Computed values

monoclinic Cu2SiS3 (space group Cc) / HSE06 / distance from sulfur to the closest atom in its first coordination shell 2.088 Å / distance from sulfur to the furthest atom in its first coordination sphere 2.385 Å